Q: What does HSE06 give for the (001) surface of BaAu2SiSe4 (space group I222) (12.4 Å film)?
A: The mean nearest-neighbour distance is 2.466 Å, the film thickness (nucleus to nucleus) is 11.37 Å and the minimum nearest-neighbour distance is 2.293 Å.

Q: What does MACE-MPA-0 (machine-learned potential) give for neutral Ge_Si (site 4 of 7) in triclinic GeSi13 (space group P1, #1) (42-atom supercell, Ge-rich conditions)?
A: The defect formation energy is 0.05 eV.